First-principles data

DFT-r2SCAN run on aluminum at the coincidence-lattice interface between Ru(0001) and the N-terminated (000-1) face of wurtzite-structure AlN, most stable site, one solute atom per 0.76 nm², matched at 4:3 surface cells, rotated by 30°, AlN strained by 0.5% and 0.5% (remark: an idealized interface, with no sites tried inside the AlN) finished: shortest Al-Ru distance from the solute = 2.50 Å, shortest Al-N distance from the solute = 2.74 Å, shortest Al-Al distance from the solute = 3.17 Å, Bader charge of the Al solute = 2.05 e, Voronoi volume of the Al solute = 13.7 Å³